When the Σ33 [1-10](441) symmetrical tilt grain boundary in face-centered cubic aluminum is calculated with r2SCAN meta-GGA (remark: not checked against measurements), the work of separation is 1.62 J/m². We ran rev-vdW-DF2 on Ti(CH3CH(CH3)O)3(CH3C(CH3)O) adsorbed on Si-terminated C54-TiSi2(111) and found that its longest C-O bond length within the adsorbate is 1.47 Å. When Pca2₁ HfO₂ with 12.5% Fe on cation sites, compensated by vacancies on 3.12% of O sites (fully relaxed Hf₂₈Fe₄O₆₂ supercell, one special quasi-random structure) is calculated with r2SCAN+rVV10, the effective coordination number of Fe is 5.2, the mean bond length of Fe is 2.005 Å, the effective coordination number of Hf is 6.5, the mean bond length of Hf is 2.119 Å, the effective coordination number of O is 3.3 and the mean bond length of O is 2.106 Å. When a freestanding (001)-oriented Hf₀.₅Zr₀.₅O₂ thin film 4 cation layers thick, cut from the ferroelectric orthorhombic Pca2_1 phase (2 H₂O adsorbed per side and 1 H⁺ moved to the negative side from the positive side for every 26 Å², alternately stacked Hf and Zr planes, polar direction parallel to c) is calculated with HSE06 on r2SCAN+rVV10 geometries (remark: not checked against measurements; rough, as the bare film leaves this phase), the energy change from the bare film (per cell, taking up H2O, negative if favorable) is -4.839 eV.